Computed values

| Crystal | Symmetry | Case | experiment | Theory | Result |
|---|---|---|---|---|---|
| Fe8Pt4Sn4Si | I4/m | - | - | PBE | magnetization M 1.1 μB per atom |
| CsLi3S2 | P-3m1 | - | - | PW91 | electron effective mass 0.44 m_e |
| rhombohedral NaNbO3 | R3c | - | NaNbO3 (Pbcm): band gap 3.4 eV (photoconductivity) | TPSS | calculated electronic band gap 3.0 eV |
| SnGe2SiO8 | C2/m | uniaxial strain ∥ [001]: +0.5% | - | PBEsol | calculated smallest direct gap 1.822 eV |
| InGa3Sb4 | P-43m | - | - | MACE-MPA-0 (machine-learned potential) | volume 31 A^3/atom |
| GaAl2Sb3 | Imm2 | - | - | PET-MAD-S 1.6 (machine-learned potential) | lowest ω_opt(Γ) (< 0 if imaginary) 58.90 1/cm |
| TiMoCo6 | P-6m2 | -1.2% biaxial strain in the (0001) plane | - | r2SCAN | volume 11 A^3/atom |
| Cs2ZrPCl | P-6m2 | - | - | PET-OMat-S (machine-learned potential) | volume 41 A^3/atom |
| InGaP2 | P3m1 | +3.6% shear, axes [1-100] and [11-20] | - | PBEsol | average nearest-neighbor distance 2.400 angstrom; distance from indium to the closest atom in its first coordination shell 2.489 angstrom; longest In–X distance (X = first-shell neighbor) 2.544 angstrom |
| Li2Be2CTe | P4mm | - | - | PBE | DOS near EF (about ±0.2 eV) 0.173 states/eV per atom |
| Co3Ag | P-6m2 | - | - | PET-OMat-S (machine-learned potential) | E_f 0.2 eV/atom |
| Ti2NbTa2C5 | R3m | P = 3 GPa | - | PET-OMat-S (machine-learned potential) | volume 11 A^3/atom |